Computed values

formula & space group & theory & result \\
\hline
AuAgCs4O & No. 11 & r2SCAN & electric field gradient (EFG) V_zz at gold nuclei 2.57 ×10²¹ V/m²; EFG asymmetry (Au) 0.68; abs(C_Q) for Au 34.0 MHz; highest zero-field quadrupole resonance frequency of the Au nuclei 18.3 MHz \\
Cd3HgAs2Br2 & No. 51 & r2SCAN+rVV10 & electric field gradient (EFG) V_zz at mercury nuclei -79.6 ×10²¹ V/m²; EFG asymmetry (Hg) 0.03; abs(C_Q) for Hg 745 MHz; highest zero-field quadrupole resonance frequency of the Hg nuclei 373 MHz \\
Hg3KCs4F12 & No. 229 & r2SCAN & electric field gradient (EFG) V_zz at mercury nuclei -13.8 ×10²¹ V/m² \\
Sn3PtIrRhLa3 & No. 174 & r2SCAN & electric field gradient (EFG) V_zz at iridium nuclei 46.7 ×10²¹ V/m²; EFG asymmetry (Ir) 0.00; abs(C_Q) for Ir 922 MHz; highest zero-field quadrupole resonance frequency of the Ir nuclei 461 MHz; electric field gradient (EFG) V_zz at platinum nuclei 43.4 ×10²¹ V/m²; EFG asymmetry (Pt) 0.00 \\
Ba3Sr3NbO8 & R-3m & r2SCAN & electric field gradient (EFG) V_zz at barium nuclei -18.3 ×10²¹ V/m²; EFG asymmetry (Ba) 0.71; abs(C_Q) for Ba 104 MHz; highest zero-field quadrupole resonance frequency of the Ba nuclei 56.5 MHz; electric field gradient (EFG) V_zz at strontium nuclei 9.50 ×10²¹ V/m²; EFG asymmetry (Sr) 0.13 \\
Pd3AuAl2 & P21/m & r2SCAN & electric field gradient (EFG) V_zz at gold nuclei -12.8 ×10²¹ V/m²; EFG asymmetry (Au) 0.32; abs(C_Q) for Au 169 MHz; highest zero-field quadrupole resonance frequency of the Au nuclei 85.7 MHz \\
Al2IrTi3N & No. 227 & r2SCAN & electric field gradient (EFG) V_zz at iridium nuclei 7.53 ×10²¹ V/m²; EFG asymmetry (Ir) 0.00 \\
BaHgO2 & R-3m & r2SCAN & electric field gradient (EFG) V_zz at mercury nuclei -78.4 ×10²¹ V/m²; EFG asymmetry (Hg) 0.00 \\
RuUSi & No. 62 & r2SCAN & electric field gradient (EFG) V_zz at ruthenium nuclei 3.20 ×10²¹ V/m²; EFG asymmetry (Ru) 0.50; abs(C_Q) for Ru 35.6 MHz; highest zero-field quadrupole resonance frequency of the Ru nuclei 10.2 MHz; electric field gradient (EFG) V_zz at silicon nuclei 1.67 ×10²¹ V/m²; EFG asymmetry (Si) 0.88 \\
TaAuTe5 & No. 63 & r2SCAN+rVV10 & electric field gradient (EFG) V_zz at gold nuclei 8.76 ×10²¹ V/m²; EFG asymmetry (Au) 0.50; abs(C_Q) for Au 116 MHz; highest zero-field quadrupole resonance frequency of the Au nuclei 60.3 MHz \\
GaIr2Zr2 & No. 71 & r2SCAN & electric field gradient (EFG) V_zz at iridium nuclei 25.0 ×10²¹ V/m²; EFG asymmetry (Ir) 0.76 \\
Ba3Au & P4/mmm & r2SCAN & electric field gradient (EFG) V_zz at gold nuclei -1.38 ×10²¹ V/m²; EFG asymmetry (Au) 0.00; abs(C_Q) for Au 18.3 MHz; highest zero-field quadrupole resonance frequency of the Au nuclei 9.16 MHz \\
Zn3Pt2Ba & No. 191 & r2SCAN & electric field gradient (EFG) V_zz at platinum nuclei -0.67 ×10²¹ V/m²; EFG asymmetry (Pt) 0.00 \\
Pt3Pd3Mn & No. 148 & r2SCAN & electric field gradient (EFG) V_zz at platinum nuclei -3.23 ×10²¹ V/m²; EFG asymmetry (Pt) 0.60 \\
Hf6IrBi2 & P-62m & r2SCAN & electric field gradient (EFG) V_zz at iridium nuclei 36.8 ×10²¹ V/m²; EFG asymmetry (Ir) 0.00; abs(C_Q) for Ir 727 MHz; highest zero-field quadrupole resonance frequency of the Ir nuclei 363 MHz; electric field gradient (EFG) V_zz at bismuth nuclei -5.14 ×10²¹ V/m² \\
AuI7 & No. 2 & r2SCAN+rVV10 & electric field gradient (EFG) V_zz at gold nuclei 9.75 ×10²¹ V/m²; EFG asymmetry (Au) 0.97; abs(C_Q) for Au 129 MHz; highest zero-field quadrupole resonance frequency of the Au nuclei 73.9 MHz \\
LaScPt2Ga & I-4m2 & r2SCAN & electric field gradient (EFG) V_zz at platinum nuclei 33.8 ×10²¹ V/m²; EFG asymmetry (Pt) 0.73 \\
CoPt3 & Pmm2 & r2SCAN & electric field gradient (EFG) V_zz at cobalt nuclei 1.25 ×10²¹ V/m²; EFG asymmetry (Co) 0.31; abs(C_Q) for Co 12.7 MHz; highest zero-field quadrupole resonance frequency of the Co nuclei 2.70 MHz \\
Al2IrSr & No. 166 & r2SCAN & electric field gradient (EFG) V_zz at iridium nuclei 11.9 ×10²¹ V/m²; EFG asymmetry (Ir) 0.00 \\
RhPtAu2 & P4mm & r2SCAN & electric field gradient (EFG) V_zz at platinum nuclei -2.39 ×10²¹ V/m²; EFG asymmetry (Pt) 0.00 \\
AuAg2Sb & No. 123 & r2SCAN & electric field gradient (EFG) V_zz at gold nuclei -1.28 ×10²¹ V/m²; EFG asymmetry (Au) 0.00; abs(C_Q) for Au 16.9 MHz; highest zero-field quadrupole resonance frequency of the Au nuclei 8.44 MHz \\
ZrAuZn & Immm & r2SCAN & electric field gradient (EFG) V_zz at zirconium nuclei -0.61 ×10²¹ V/m²; EFG asymmetry (Zr) 0.66; abs(C_Q) for Zr 2.61 MHz; highest zero-field quadrupole resonance frequency of the Zr nuclei 0.732 MHz; electric field gradient (EFG) V_zz at gold nuclei 27.1 ×10²¹ V/m²; EFG asymmetry (Au) 0.01 \\
Au3Ba4Si20 & No. 223 & r2SCAN & electric field gradient (EFG) V_zz at gold nuclei -1.71 ×10²¹ V/m²; EFG asymmetry (Au) 0.00; abs(C_Q) for Au 22.6 MHz; highest zero-field quadrupole resonance frequency of the Au nuclei 11.3 MHz \\
IrNi3Y2P4 & No. 115 & r2SCAN & electric field gradient (EFG) V_zz at iridium nuclei -15.4 ×10²¹ V/m²; EFG asymmetry (Ir) 0.00; abs(C_Q) for Ir 303 MHz; highest zero-field quadrupole resonance frequency of the Ir nuclei 151 MHz \\